Calculated properties

crystal	symmetry	case	functional	result
FePd2Cu	P4/mmm	-	r²SCAN	a-axis lattice constant 2.777 Å; lattice constant c 7.004 Å; theoretical density 10.21 g/cm^3; mean nearest-neighbor separation 2.629 Å; shortest nearest-neighbor distance 2.626 Å
La₂Cu₄Ga₃Sn	C222	Si-on-Ga substitution (5-fold site), 1 in 9	GGA-PBEsol	a-axis lattice constant 6.011 Å; lattice parameter b 6.018 Å; lattice constant c 10.19 Å; mean distance between the dopant and its 5 nearest neighbours 2.363 Å; ΔV_atom/V_atom -0.635 %